formula & space group & case & experiment & method & remark & highest phonon wavenumber at q = 0 (without LO–TO splitting) [1/cm] \\
\hline
Sn3Ge2C & I-4m2 & +1% uniaxial strain along [001] & - & PBEsol & without LO-TO splitting & 440 \\
Sn2Co & I4/mcm & uniaxially strained by +2.4% along [100], zero transverse strain & - & r2SCAN & without LO-TO splitting & 216 \\
BaAsBS4 & C2/m & - & - & r2SCAN & without LO-TO splitting & 947 \\
In2Sc2S & R-3m & -0.5% axial strain in the [11-20] direction & - & PBEsol & without LO-TO splitting & 375 \\
Ir2Ga3 & P-3m1 & - & - & BEEF-vdW & without LO-TO splitting & 227 \\
ZrRu2N & Cmmm & - & - & MACE-MPA-0 (machine-learned potential) & without LO-TO splitting & 393 \\
LuCuS2 & P3m1 & - & - & SevenNet-0+D3(BJ) (machine-learned potential) & without LO-TO splitting & 344 \\
Mg2Zn2SnPbO8 & C2/m & on the lattice of Mg2Zn2SnGeO8 & - & SevenNet-l3i5 (machine-learned potential) & without LO-TO splitting & 648 \\
Fe2CoSn & F-43m & - & - & HSE06 & doubtful: the run may have ended in a false, metastable or unconverged electronic or spin state; without LO-TO splitting & 261 \\
ordered In0.2Ga0.8As0.4Sb0.6 & R3m & uniaxially strained by +1.5% along [0001], zero transverse strain & - & PBEsol & without LO-TO splitting & 243 \\
LiInGe2O6 & R3 & - & - & PBEsol & without LO-TO splitting & 721 \\
Si & Ia-3 & at 8 GPa & Si (diamond, Fd-3m) at ambient pressure: highest zone-centre phonon = 520.2 cm⁻¹ (single crystal, 298 K, Raman scattering) & PET-OMAD-S (machine-learned potential) & without LO-TO splitting & 525 \\